Calculated properties

crystal; symmetry; method; magnetic moment per atom [μB/atom]
hexagonal BiBaCs; P-62m, no. 189; r2SCAN+rVV10; 0.00